Simulation summary

Task: estimate the r²SCAN+rVV10 result for Br2MoN [Ama2].
Answer: V/N 23.4 Å³ per atom

Task: estimate the PBE result for Dy2GeTe [P63/mmc] (ISPIN = 1).
Answer: formation energy -1.19 eV atom⁻¹

Task: estimate the r²SCANh result for CuH6LaSr [P3m1].
Answer: V/N 10.9 Å³ per atom

Q: What does PBE give for FeLaNi4 [Cmmm]?
A: The calculated density is 8.08 g cm⁻³, the ΔE vs. competing phases is 15 meV per atom, the E_coh per atom is 4.93 eV atom⁻¹ and the total density of states (TDOS) at EF is 0.64 per eV per atom.

Q: What does r2SCAN give for F6HgPt [R-3]?
A: The formation energy is -1.59 eV atom⁻¹.

Task: estimate the r2SCAN result for As2Cr2Eu [I4/mmm].
Answer: V/N 20.0 Å³ per atom

Q: What does r2SCAN give for Al6Rh7Sc4 [Im-3m]?
A: The calculated density is 6.52 g cm⁻³, the E_coh per atom is 5.35 eV atom⁻¹ and the total density of states (TDOS) at EF is 0.568 per eV per atom.

Task: estimate the PBE+U linear response result for CuF6Fe [P21/c] (transition: Curie).
Answer: linear-response Curie–Weiss temperature ΘCW -440 K, energy width of the spin-wave dispersion from a linear-response (LR) calculation 269 meV and linear-response spin-wave stiffness constant 725 meV Å²

Task: estimate the Slack's formula on r²SCAN's elastic constants result for CrLi4N3 [C2/m].
Answer: κL (Slack, 300 K) 5.6 W m⁻¹ K⁻¹

Q: What does r²SCAN+rVV10 give for Ba2SrCl6 [P-6]?
A: The formation energy is -2.98 eV atom⁻¹.

Task: estimate the r2SCAN result for Ba5PtTl2 [Fmmm].
Answer: formation energy -0.52 eV atom⁻¹

Task: estimate the r2SCAN result for YAcS3 [Cmcm].
Answer: net spin moment 0.00 Bohr magnetons per atom

Task: estimate the HSE06 with spin-orbit coupling result for AgBiSe2 [P-3m1].
Answer: minimum direct gap minus fundamental gap from HSE06 with spin-orbit coupling 0.55 eV and SOC-induced band gap narrowing (HSE06) 0.40 eV

Q: What does r2SCAN give for AsRhYb [P-62m]?
A: The formation energy is -1.13 eV atom⁻¹.

Task: estimate the PBE result for O2RbRh [R-3m].
Answer: formation energy -0.95 eV atom⁻¹

Q: What does PBEsol give for ScZr2CS2 [P63mc]?
A: The net spin moment is 0.00 Bohr magnetons per atom.